Computed values

formula & space group & case & theory & result & measured \\
\hline
Ba5Y8Mn4O21 & I4/m, no. 87 & - & r²SCAN+U & crystal density 5.86 g/cc; E_hull (compound itself excluded from the hull) -1 meV/atom & - \\
Ag2GeSeS2 & Cmc21 & - & DFT (r2SCAN) & crystal density 5.07 g/cc; E_hull (compound itself excluded from the hull) 9 meV/atom; energy of cohesion 3.29 eV per atom & - \\
Ni5Ge3 & C2/c, no. 15 & - & revTPSS & crystal density 8.92 g/cc; N(EF) 0.61 per eV per atom & - \\
CaLa4Si3O13 & P63, no. 173 & - & DFT (r2SCAN) & crystal density 5.12 g/cc; E_hull (compound itself excluded from the hull) -41 meV/atom; energy of cohesion 6.84 eV per atom & - \\
Tb4Pd4Tl2H & Amm2, no. 38 & no spin & DFT (r2SCAN) & crystal density 10.88 g/cc; N(EF) 0.551 per eV per atom & - \\
carbon ditelluride & I-42d, no. 122 & no spin & r²SCAN+rVV10 & crystal density 6.00 g/cc; energy of cohesion 3.28 eV per atom; N(EF) 0.062 per eV per atom & - \\
Ti2Ge & P63/mmc, no. 194 & - & DFT (r2SCAN) & crystal density 5.96 g/cc; E_hull (compound itself excluded from the hull) 62 meV/atom; energy of cohesion 5.01 eV per atom; N(EF) 0.08 per eV per atom & - \\
Al31S & P4mm, no. 99 & no spin & DFT (r2SCAN) & crystal density 2.81 g/cc; energy of cohesion 3.55 eV per atom; N(EF) 0.362 per eV per atom & - \\
Hf2Zr2C3 & C2/c, no. 15 & - & DFT (r2SCAN) & crystal density 9.33 g/cc; E_hull (compound itself excluded from the hull) 1 meV/atom; energy of cohesion 7.67 eV per atom; N(EF) 0.26 per eV per atom & - \\
Pr3Re2O9 & P-1, no. 2 & - & DFT (r2SCAN) & crystal density 8.17 g/cc; E_hull (compound itself excluded from the hull) -5 meV/atom & - \\
LaPt3S4 & Pm-3n, no. 223 & - & DFT (LDA) & crystal density 9.78 g/cc; N(EF) 0.53 per eV per atom & - \\
Ba3Ge2S7 & P21/c, no. 14 & - & r²SCAN+rVV10 & crystal density 4.01 g/cc; E_hull (compound itself excluded from the hull) 6 meV/atom; energy of cohesion 4.60 eV per atom & - \\
Hf3SnO8 & I-42m, no. 121 & - & DFT (r2SCAN) & crystal density 9.65 g/cc; E_hull (compound itself excluded from the hull) 68 meV/atom; energy of cohesion 7.01 eV per atom & - \\
SrMg6In6 & Immm, no. 71 & - & DFT (r2SCAN) & crystal density 4.82 g/cc; E_hull (compound itself excluded from the hull) 22 meV/atom; energy of cohesion 2.27 eV per atom; N(EF) 0.30 per eV per atom & - \\
Li2SrSnS4 & I-42m, no. 121 & - & DFT (r2SCAN) & crystal density 3.22 g/cc; E_hull (compound itself excluded from the hull) -25 meV/atom; energy of cohesion 3.91 eV per atom & density 3.296 g/cm³ (tetragonal, calculated from X-ray cell) \\
Ag2CdGeS4 & I-4, no. 82 & - & r²SCAN+rVV10 & crystal density 4.84 g/cc; E_hull (compound itself excluded from the hull) -7 meV/atom; energy of cohesion 3.43 eV per atom & Ag2CdGeS4 (orthorhombic, Pmn2_1, Pmn21): density 4.8334 g/cm³ (X-ray density) \\
Ag2SbTe3 & Immm, no. 71 & - & r²SCAN+rVV10 & crystal density 7.55 g/cc; E_hull (compound itself excluded from the hull) 22 meV/atom; energy of cohesion 2.85 eV per atom; N(EF) 0.51 per eV per atom & - \\
Ta24B6Te47S & Pm, no. 6 & no spin & r²SCAN+rVV10 & crystal density 8.46 g/cc; energy of cohesion 5.09 eV per atom; N(EF) 0.249 per eV per atom & - \\
Ca8C & Fm-3m, no. 225 & - & DFT (r2SCAN) & crystal density 1.66 g/cc; energy of cohesion 2.66 eV per atom; N(EF) 0.914 per eV per atom & - \\
TlIn7Te4Se16 & I-4 & - & r²SCAN+rVV10 & crystal density 5.77 g/cc; E_hull (compound itself excluded from the hull) 15 meV/atom; energy of cohesion 3.10 eV per atom & - \\
LaCuGa2 & Cmmm, no. 65 & - & DFT (r2SCAN) & crystal density 6.96 g/cc; E_hull (compound itself excluded from the hull) 40 meV/atom; energy of cohesion 3.95 eV per atom; N(EF) 0.65 per eV per atom & - \\
Mg2PtSn & Pbca & no spin & DFT (r2SCAN) & crystal density 7.70 g/cc; energy of cohesion 3.70 eV per atom; N(EF) 0.311 per eV per atom & - \\
TiNb4In & Cm & - & DFT (r2SCAN) & crystal density 8.03 g/cc; E_hull (compound itself excluded from the hull) 93 meV/atom; energy of cohesion 5.47 eV per atom; N(EF) 0.84 per eV per atom & - \\
Nd2TcN3 & Immm & - & DFT (r2SCAN) & crystal density 8.05 g/cc; E_hull (compound itself excluded from the hull) 18 meV/atom; N(EF) 0.21 per eV per atom & - \\
HfRhGa2 & I4mm, no. 107 & - & DFT (r2SCAN) & crystal density 10.79 g/cc; E_hull (compound itself excluded from the hull) -48 meV/atom; energy of cohesion 5.13 eV per atom; N(EF) 0.32 per eV per atom & - \\
CdZnGe2Sb4 & I-4, no. 82 & - & r²SCAN+rVV10 & crystal density 5.69 g/cc; E_hull (compound itself excluded from the hull) 42 meV/atom; energy of cohesion 2.79 eV per atom & - \\
Sc2Hf3BN4 & C2/m & - & DFT (r2SCAN) & crystal density 9.60 g/cc; E_hull (compound itself excluded from the hull) 69 meV/atom; energy of cohesion 7.05 eV per atom; N(EF) 0.15 per eV per atom & - \\
Bi4MnFe3O12 & P1, no. 1 & - & r²SCAN+rVV10 & crystal density 8.48 g/cc; E_hull (compound itself excluded from the hull) 15 meV/atom; energy of cohesion 4.72 eV per atom & - \\
Ce4Ni3Ga & Pmm2 & - & DFT (r2SCAN) & crystal density 7.57 g/cc; E_hull (compound itself excluded from the hull) 128 meV/atom; energy of cohesion 4.40 eV per atom; N(EF) 1.66 per eV per atom & - \\
AuSi & Pnma, no. 62 & - & r²SCAN+rVV10 & crystal density 10.08 g/cc; E_hull (compound itself excluded from the hull) 140 meV/atom; energy of cohesion 4.18 eV per atom; N(EF) 0.44 per eV per atom & - \\
In4Se3S2 & P3m1 & - & r²SCAN+rVV10 & crystal density 5.19 g/cc; E_hull (compound itself excluded from the hull) 16 meV/atom; energy of cohesion 3.45 eV per atom & - \\
Zr3S4 & Cmmm, no. 65 & - & DFT (r2SCAN) & crystal density 4.84 g/cc; E_hull (compound itself excluded from the hull) 54 meV/atom; energy of cohesion 5.94 eV per atom; N(EF) 0.48 per eV per atom & - \\